{"formula": "Al3Sn", "sg": "I4/mmm", "case": "neutral Sn vacancy, 32-atom cell, Al-rich", "xc": "PET-MAD-S 1.6 (machine-learned potential)", "formation energy [eV]": 0.76}
{"formula": "(010) ZrSi3O8 surface", "sg": "Cmmm", "case": "slab thickness = 9.5 Å", "xc": "rigid-ion Morse (force field)", "surface energy [J/m²]": 1.96}
{"formula": "Ni3Sn2Sb2", "sg": "C2/m", "case": "(001) surface, 5.1 Å film", "xc": "GGA-PBEsol", "work function [eV]": 4.34}
{"formula": "Li2InGaO4", "sg": "P-3m1", "xc": "PBE+D3", "volume [Å³ per atom]": 12.4}
{"formula": "(11-20) RuCuAl4 surface", "sg": "R-3m", "case": "slab thickness = 6.1 Å", "xc": "GGA-PBE", "work function [eV]": 4.13}
{"formula": "GeSi2N4", "sg": "P21/m", "case": "(010) surface, 4.4 Å film", "xc": "LDA", "surface energy [J/m²]": 2.96}
{"formula": "MoSTe", "sg": "P-3m1", "case": "neutral Mo-on-Te antisite, under +3% of biaxial strain in the (0001) plane (on the ordered crystal's own axes), 24-atom cell", "xc": "rev-vdW-DF2", "mean outward shift of the defect site's first shell of neighbours [Å]": -0.078, "largest shift of a host atom [Å]": 0.095}
{"formula": "Ga2SeS", "sg": "R3m", "case": "two-dimensional structure, 1L", "xc": "PBE+D3(BJ)", "remark": "doubtful", "ionization energy [eV]": 5.90}
{"formula": "SnGeSSe", "sg": "R3m", "case": "neutral native Sn interstitial (Sn_i), 28-atom cell, chemical potentials of the pure elements", "xc": "GGA-PBEsol", "remark": "doubtful: it relaxed to a cell whose proportions differ from the given one's by over 8%", "formation energy [eV]": 2.19}
{"formula": "AlNbO4", "sg": "Pbcn", "xc": "r²SCAN+D3(BJ)", "remark": "doubtful: it includes the strain energy of another functional's geometry", "formation energy [eV per atom]": -3.10}
{"formula": "Sn3Ge6Se4S2Te3", "sg": "Cm", "xc": "GGA-PBE", "formation energy [eV per atom]": -0.22}
{"formula": "wurtzite InSb", "sg": "P63mc", "case": "(11-20) surface, 6.8 Å film", "xc": "LDA", "electron affinity [eV]": 4.53, "experiment": "InSb (phase not stated): electron affinity = 4.59 eV (77 K)"}
{"formula": "Al2SeS", "case": "sheet", "xc": "HSE06", "ionization energy [eV]": 6.59}
{"formula": "Ge", "xc": "optB88-vdW", "density of states within about 0.4 eV of the Fermi level [states/eV per atom]": 0.049}
{"formula": "SnBiSbTe4", "sg": "R3m", "xc": "LDA", "remark": "doubtful: the gap is so narrow that the bands may be inverted", "hole mass (harmonic mean over directions) [m_e]": 0.063}
{"formula": "CsAlO2", "sg": "I41/amd", "case": "Hg substitutional on Al (HgAl), 1-in-8 doping, with -1% equibiaxial strain parallel to (001)", "xc": "GGA-PBEsol", "remark": "doubtful", "substitution energy [eV]": 9.18}
{"formula": "SnPtSe4", "sg": "P2/c", "case": "sheet, 2 layers", "xc": "rev-vdW-DF2", "electron affinity [eV]": 4.99}
{"formula": "(100) Hf3Ge2 surface", "sg": "P4/mbm", "case": "slab thickness = 10.6 Å", "xc": "GGA-PBEsol", "mean distance to the nearest neighbour [Å]": 2.688, "distance between the film's outermost nuclei [Å]": 9.229, "shortest distance between two atoms [Å]": 2.599}
{"formula": "ScInN2", "sg": "R-3m", "xc": "GGA-PBEsol", "lattice constant a [Å]": 3.235, "lattice constant c [Å]": 31.40, "density [g/cm³]": 6.575, "mean distance to the nearest neighbour [Å]": 2.266, "shortest distance between two atoms [Å]": 2.233}
{"formula": "ZnCuSi2O6", "sg": "Cm", "xc": "r²SCAN", "remark": "doubtful: it includes the strain energy of another functional's geometry", "energy of mixing from ZnSiO3 and CuSiO3 in the Cm structure [meV/atom]": 10.13}
{"formula": "(100) Ga2AlPAs2 surface", "sg": "I-4m2", "case": "slab thickness = 7.9 Å", "xc": "HSE06@PBE", "ionization energy [eV]": 5.60}
{"formula": "(10-10) NbReSi surface", "sg": "P-62m", "case": "slab thickness = 5.9 Å", "xc": "r²SCAN", "work function [eV]": 4.49}
{"formula": "Ag3Sn", "case": "film, in (100) orientation,, thickness ≈ 7 Å, Pd substituted for the outermost Ag", "xc": "GGA-PBEsol", "mean distance to the nearest neighbour [Å]": 2.764, "height between the outermost atoms [Å]": 4.843, "distance from a replaced site to the nearest atom of the rest of the film [Å]": 2.717}
{"formula": "PtTe2", "case": "P substituting for Te in a sheet, 12.5% P", "xc": "GGA-PBE", "remark": "doubtful", "net spin moment of the cell [μB]": 0.115, "largest spin moment on one atom [μB]": 0.014}